Calculated properties

amorphous InGaZnO$_{4}$ with 6.9 OH groups/nm², surface Zn atom (bonded to 3 O, and to F of the adsorbate; 1.4 Å below the adsorbate-free surface's top heavy atom) beside reacted NF3 (split into FNO (with O from the slab, with no bond to the surface), F (on Ga and Zn) and F (on Ga)), coverage 0.86 per nm² by PBEsol ΔSCF on r2SCAN+rVV10 geometries (remark: its lab check passed, but had no case like this; one small patch, and a learned potential made the glass; the surface is metastable, as it has a lower form; its calibration, in a metal, may not carry over; other products may be lower) → Zn 2p3/2 XPS binding energy referred to the vacuum level of the surface before adsorption and calibrated to a single measured peak 1026.46 eV